At the HSE level, Sn₆SiO₈ [F4̄3m, cubic] shows an a-axis lattice constant of 10.37 Å, a density of 5.166 g cm⁻³ and a ⟨dNN⟩ of 1.937 Å.
At the HSE level, Rb₂BaSrSb₂ (rubidium barium strontium antimonide) [P4̄m2, tetragonal] shows a softest optical mode frequency at q = 0 (negative if unstable) of 48.90 1/cm.
According to HSE, PbCd₂ZnSe₄ (lead cadmium zinc selenide) [Pm, monoclinic] has an E_form of -0.65 eV per atom.
According to TM, Fe₃GaSi₂ (iron gallium silicide) [P6/mmm, hexagonal] ((0001) in-plane biaxial strain of +1.6%) has a DOS within ~0.4 eV of EF of 0.470 states/eV per atom and a maximum atom-resolved spin moment of 1.645 μ_B.